DFT-r2SCAN run on InGaZnO4 (amorphous, low density, 5.24 g/cm³), O atom (bonded to 1 In and 2 Ga; 3.26 Å from the defect) at an O vacancy (charge +2; the missing O was bonded to 1 Ga and 2 Zn; nearest metals Zn at 2.1 Å, Zn at 3.1 Å, Zn at 3.3 Å, Zn at 3.4 Å and In at 3.4 Å) (remark: such values missed their lab check; a learned potential made the glass; includes a lasting rearrangement of the glass) finished: quadrupole coupling C_Q of ¹⁷O = 6.60 MHz, field-gradient asymmetry η = 0.08